According to r2SCAN on r2SCAN+rVV10 geometries, reacted SiMe3Cl (split into C3H9Si (on N and Ti) and Cl (on Ti)) on clean TiN(100) surface (surface coverage 0.86 nm⁻²) (remark: other products may be lower) has a work function (WF) of the surface with the adsorbed species of 3.18 eV.

According to transition-state theory on optB88-vdW//r2SCAN+rVV10, trichloro(cyclopentadienyl)hafnium adsorbed on a full inhibitor layer of acetic acid (bound by AcOH → C2H3O2* + ½ H2; 7.4 per nm²) on W(110) (clean surface) (10 Pa gas pressure, 1.48 nm² cell) (remark: not checked against measurements; with estimated vibrations) has a log10(equilibrium coverage) of the molecularly adsorbed species at 250 °C, as a fraction of sites and with reactions neglected of -8.1.

According to r2SCAN with semicore states, a Zn atom (bonded to 4 O at 1.92 to 2.22 Å) in amorphous oxide with a metal composition of In:Ga:Zn = 1:3:2 (undefected host, quenched structure no. 7) (remark: such values missed their lab check; a learned potential made the glass) has a ⁶⁷Zn quadrupole coupling C_Q (eQV_zz/h) of 37.8 MHz.

At the RPBE//r2SCAN+rVV10 level, the reaction Zn* + 2 HCl(g) + NH3(g) → Zn vacancy holding 2 H + ZnCl2(NH3)(g) at a top Zn atom (originally bonded to 3 O) on wurtzite-type ZnO(101̄0), clean surface (A = 1.34 nm² per surface cell) (remark: not checked against measurements) shows an energy of the overall reaction per atom removed of -2.25 eV.

According to DFT (PBEsol), the band of the symmetric N-H stretch of weakly hydrogen-bonded NH2 bonded to Si (7 modes per cell) at the reacting site before the step N-H* + MoF6 → N-MoF5* + HF on β-Si₃N₄(0001) surface terminated with 6.0 NH₂ and 6.0 NH per nm² (A_cell = 1.5 nm²) (remark: not checked against measurements) has an IR intensity per cell with the field normal to the surface of 15 km/mol.

According to PBEsol ΔSCF on r2SCAN geometries, interstitial B in c-BN (charge -1, atom: B with 1 N at 1.32 Å and 2 B at 1.52 to 1.53 Å, part of the defect) (remark: such values missed their lab check, which had only other elements; less sure, as charge may have moved towards the hole) has a B 1s core-level shift (CLS) referenced to the ideal bulk crystal of -5.10 eV.

According to CCSD(T)//ωB97X-D3(BJ), the gas-phase reaction e + ReO₃(NH₂) → ReO₂(NH₂) + O⁺ + 2e (remark: not checked against measurements; some of this molecule's thresholds have a large triples correction) has an E_th (thermochemical, 0 K) of 19.28 eV.

At the PBE0-D3(BJ)//ωB97X-D3(BJ) level, gaseous (SiH3)2O (name: disiloxane) (remark: not checked against measurements) shows a vertical ionization energy of 10.77 eV and an adiabatic ionization potential of 10.38 eV.

According to LC-ωPBE-D3(BJ)/SMD//B3LYP-D4, the aqueous reaction H3PO4 + [Si(O)(OH)2(OSiH3)]⁻ → [Si(O)(OH)2(OP(O)(OH)2)]⁻ + SiH3(OH) (un-ionized molecules at 1 M in pure water, without explicit solvation) (remark: checked against only a few measurements) has a reaction Gibbs energy Δ_rG at 25 °C of -75.2 kJ/mol.

According to r2SCAN+rVV10//rev-vdW-DF2, CH2 adsorbed on Al/Rh-terminated RhAl(110) (remark: the same calculation in rev-vdW-DF2 missed its lab check) has a formation energy (reference species: CH₄(g), H₂(g)) of 1.34 eV.

At the r2SCAN-D4//ωB97X-D3(BJ) level, the gas-phase dissociation InMeBr → InMe + Br (remark: not checked against measurements) shows a BDE(0 K) of 2.51 eV.

According to DFT (PBEsol), TiO₂:Al (rutile, 2 Al_Ti + 1 V_O in 8 f.u.) (lowest-energy configuration found, (100) film under +1% biaxial strain, space group P1) (remark: not checked against measurements) has a frequency of the lowest optical mode at Γ in the 23-atom cell without LO-TO splitting of 85 1/cm and a highest optical phonon frequency at q = 0 (23-atom cell, no non-analytical correction) of 844 1/cm.